Calculated properties

Ag2 Ga1 S4 Sc1 [C2], C2 order by TASK → computed band-gap energy 2.65 eV